First-principles data

FeCoAu2 (space group P4/nmm)
functional: r2SCAN
remark: the magnetic order is undecided
net spin moment: 1.3 Bohr magnetons per atom

Sc2IrO6 (space group P42/mnm)
functional: r2SCAN
net spin moment: 0.0 Bohr magnetons per atom

BaTaAg (space group P-4m2)
functional: r2SCAN
net spin moment: 0.0 Bohr magnetons per atom

MgAl2SnO6 (space group Pna21)
functional: r2SCAN
net spin moment: 0.0 Bohr magnetons per atom

BaNi2Cu2Au2ZnSn2 (space group I4/mmm)
functional: r2SCAN
net spin moment: 0.0 Bohr magnetons per atom

AuInMoS4 (space group P21)
functional: r²SCAN+rVV10
net spin moment: 0.0 Bohr magnetons per atom

Sr2OTe (space group Cmcm)
functional: r2SCAN
net spin moment: 0.0 Bohr magnetons per atom

La2PdS5 (space group Pbam)
functional: r²SCAN+rVV10
net spin moment: 0.0 Bohr magnetons per atom

Co3Al2 (space group I4/mmm)
functional: PBEsol
remark: the magnetic order is undecided
net spin moment: 0.5 Bohr magnetons per atom

Nb8Fe7CoSb8 (space group F-43m)
functional: r2SCAN
net spin moment: 0.0 Bohr magnetons per atom

CsCl-type HfNi
functional: r2SCAN
net spin moment: 0.0 Bohr magnetons per atom

AlZr3N5 (space group P-6m2)
functional: r2SCAN
net spin moment: 0.0 Bohr magnetons per atom

BiAl3O6 (space group P21/c)
functional: r²SCAN+rVV10
net spin moment: 0.0 Bohr magnetons per atom

tetragonal MnCuAs (space group P4/nmm)
functional: r²SCAN+rVV10
net spin moment: 0.0 Bohr magnetons per atom

InAlBi2 (space group P-4m2)
functional: r²SCAN+rVV10
net spin moment: 0.0 Bohr magnetons per atom

Rh4SbTe3 (space group P63/mmc)
functional: r2SCAN
net spin moment: 0.0 Bohr magnetons per atom